Calculated properties

orthorhombic Bi$_{2}$Co$_{3}$CuSnZr$_{3}$ (Imm2) by r2SCAN+rVV10 -> calculated band gap 0.38 eV
hexagonal SrAgAs (strontium silver arsenide) (P6$_{3}$/mmc) by r2SCAN+rVV10 -> calculated band gap 0.14 eV
monoclinic As$_{4}$PdS$_{2}$Se$_{6}$Tl$_{2}$ (Cm) by HSE06 hybrid DFT -> calculated band gap 1.70 eV
hexagonal aluminum metaborate (AlB$_{3}$O$_{6}$) (P6$_{3}$/m) by HSE06 hybrid DFT -> calculated band gap 8.21 eV